Simulation summary

DFT (r2SCAN) run on triclinic MgAu3Ge [P-1, No. 2] finished: enthalpy of formation = -0.2 eV atom⁻¹
r²SCAN+rVV10 run on monoclinic BaHCl3 [P21/c, No. 14] finished: average partial charge on barium by Bader partitioning = 1.62 e, average partial charge on hydrogen by Bader partitioning = 0.41 e, average partial charge on chlorine by Bader partitioning = -0.68 e
DFT (r2SCAN) run on BaPt3AuGa [P-6m2] finished: interband contribution to ε_2 at 0.5 eV = 46, interband contribution to ε_2 at 0.75 eV = 40, interband contribution to ε_2 at 1 eV = 24, interband contribution to ε_2 at 1.25 eV = 21, interband contribution to ε_2 at 1.5 eV = 27, interband contribution to ε_2 at 2 eV = 19
DFT (r2SCAN) run on orthorhombic Sr2Pd2Ag [Immm, No. 71] finished: maximum ρλ over the transport axes = 26.1 ×10⁻¹⁶ Ω m²
r²SCAN+rVV10 shifted to the HSE06 gap run on C10H12Br4CuN2 [C2/c] finished: computed offset of the absorption onset above the band gap = 0.05 eV, energy at which direct absorption first reaches 10 per micrometre = 3.04 eV, direct absorption coefficient at 589 nm = 0.00 per μm, photovoltaic efficiency limit of a 0.5 μm film from direct optical transitions = 13.9 %
DFT (r2SCAN) run on tetragonal GaIrO4 [I41md, No. 109] finished: net magnetization = 0.0 μB per atom
DFT (r2SCAN) run on Ti2Au6In [C2/m] finished: computed electronic band gap E_g with SOC included = 0.00 eV
r²SCAN+rVV10 run on orthorhombic Cu2SnTe3 [Imm2, No. 44] finished: 400–700 nm absorption cross section per volume of a sphere in water in the small-particle limit = 10 μm²/μm³, 700–1350 nm absorption cross section per volume of a sphere in water in the small-particle limit = 5.9 μm²/μm³